DFT results

Task: estimate the PBEsol on HSE06 geometries result for Y_Hf–Y_Hf in ferroelectric orthorhombic HfO2 (charge -1, spin 1/2, about C1 symmetry, nucleus: O with 3 Hf at 2.05 to 2.28 Å, 2.37 Å from the atom with the most spin) (remark: this charge is never the stable one; the electron may be partly the host's own).
Answer: isotropic part of the ¹⁷O hyperfine tensor -21.6 MHz, ¹⁷O anisotropic HFCC A_aniso (A∥ = A_iso + 2A_aniso) -40.9 MHz, ¹⁷O nuclear quadrupole coupling e²Qq/h -3.79 MHz and Voronoi spin population of the atom 0.264 electrons

Task: estimate the DD-PBE0 on HSE06 geometries result for Ca on Al's site in alpha-Al2O3 in R-3c (charge +2, spin 3/2, about C3 symmetry, nucleus: O with 3 Al at 1.87 to 1.95 Å, 1 O at 2.14 Å and 1 Ca at 2.16 Å, 2.14 Å from the atom with the most spin, mean of 3 alike) (remark: the ground state is unsure).
Answer: isotropic part of the ¹⁷O hyperfine tensor -23.4 MHz, ¹⁷O anisotropic HFCC A_aniso (A∥ = A_iso + 2A_aniso) -25.3 MHz, ¹⁷O nuclear quadrupole coupling e²Qq/h -7.40 MHz and Voronoi spin population of the atom 0.453 electrons

Task: estimate the r2SCAN on HSE06 geometries result for the Tc_Zr defect in monoclinic ZrO2 (charge -3, spin 1, about C1 symmetry, nucleus: O with 1 Tc at 2.07 Å and 3 Zr at 2.09 to 2.25 Å, 2.07 Å from the atom with the most spin) (remark: this charge is never the stable one; the ground state is unsure; in a test radical the isotropic part was over 25% off the all-electron value).
Answer: isotropic part of the ¹⁷O hyperfine tensor -7.45 MHz and ¹⁷O anisotropic HFCC A_aniso (A∥ = A_iso + 2A_aniso) 2.63 MHz